Computed values

When Co5Fe2 [C2/m] is calculated with SevenNet-0 (machine-learned potential), the energy of formation is -0.06 eV per atom.

We ran PBEsol on Sn2AsTeSe3 [C2] and found that its energy of formation is -0.21 eV per atom.

When SnPt2SSe5 [P3m1] is calculated with HSE06+D3(BJ) (remark: doubtful: it includes the strain energy of another functional's geometry), the energy of formation is -0.45 eV per atom.

We ran LAK on SrBaBi [I4/mmm] (remark: doubtful: it includes the strain energy of another functional's geometry) and found that its energy of formation is -0.76 eV per atom.

When Pt5Cu [P4/mmm] is calculated with LDA, the energy of formation is -0.04 eV per atom.

When TaIr3Al2 [P4/mmm] is calculated with AM05 (remark: doubtful: it includes the strain energy of another functional's geometry), the energy of formation is -0.84 eV per atom.

We ran r2SCAN on TiZn2Al5 [C2/m] and found that its energy of formation is -0.16 eV per atom.

We ran PBEsol on BaPdSb [P63/mmc] and found that its energy of formation is -0.90 eV per atom.